Simulation summary

MACE-MPA-0 (machine-learned potential) gives Hf2 K1 O6 Y1 (space group Amm2, No. 38) a formation energy of -3.37 eV/atom.

MACE-MPA-0+D3(BJ) (machine-learned potential) gives a sheet of MoS2 a lowest optical phonon at the zone centre (negative if imaginary) of 259.6 cm⁻¹.

DFT (PBEsol) gives Mo1 N2 V1 (space group P-6m2, No. 187) (using the TiMoN2 cell parameters) a density of states within about 0.2 eV of the Fermi level of 0.501 states/eV per atom and a mean Fermi velocity of 4.024 10⁵ m/s.

PET-OMat-S (machine-learned potential) gives Al4 B1 In1 N6 (space group P3m1, No. 156) a lowest optical phonon at the zone centre (negative if imaginary) of 62.33 cm⁻¹.

PET-MAD-S 1.6 (machine-learned potential) gives a two-dimensional structure of Ga1 S2 Tl1 (both in-plane lattice constants changed by -1%) an energy relative to the unstrained cell of 1.565 meV/atom and a mean in-plane stress, positive in tension of -0.824 N/m.

PET-MAD-S 1.6 (machine-learned potential) gives As2 B3 P1 (space group Imm2, No. 44) (under biaxial strain of +2.4% in the (100) plane, other dimensions fixed) a lowest optical phonon at the zone centre (negative if imaginary) of 182.6 cm⁻¹.

In the lab, unstrained Si (diamond, Fd-3m) shows a highest zone-centre phonon of 521 cm⁻¹ (Raman scattering). SCC-DFTB (tight binding) predicts that R8 Si (space group R-3, No. 148) (under biaxial strain of +2% in the (0001) plane, other dimensions fixed) (remark: without LO-TO splitting) has a highest zone-center phonon frequency of 464 cm-1.

DFT (PBEsol) gives Ag3 Cu1 Sn2 (space group Immm, No. 71) a calculated band gap of 0.00 eV.

DFT (PBE) gives Nb1 Y1 (space group Cm, No. 8) ([100] axis strained uniaxially by -2%) a calculated band gap of 0.00 eV.

r2SCAN meta-GGA predicts that C1 Ir1 Mn3 (space group P-4m2, No. 115) (using the Mn3IrN cell parameters) has a net magnetic moment of 0.00 μB/atom.

DFT (PBE) predicts that Ge1 N2 Zn1 (space group P3m1, No. 156) (using the ZnSiN2 cell parameters) has a lowest optical phonon at the zone centre (negative if imaginary) of 105.7 cm⁻¹.

DFT (PBEsol) predicts that C1 Ge1 Si1 Sn1 (space group Pmm2, No. 25) has a lattice constant a of 3.235 Å, a lattice constant b of 3.968 Å, a lattice constant c of 5.551 Å, a density of 5.394 g/cm³ and a mean distance to the nearest neighbour of 2.112 Å.

HSE06@PBE gives La1 Na1 O6 Zr2 (space group Imm2, No. 44) a calculated band gap of 5.60 eV.

PW91 predicts that InBi (space group P63/mmc) (remark: doubtful: it includes the strain energy of another functional's geometry) has a formation energy of 0.08 eV/atom.

revTPSS gives ordered Si0.5Sn0.5 (space group F-43m, No. 216) (remark: doubtful: it includes the strain energy of another functional's geometry) a formation energy of 0.16 eV/atom.

DFT (PBE) gives ScBi2FeO6 (space group R3) (remark: doubtful) a mean electron effective mass of 3.61 m_e.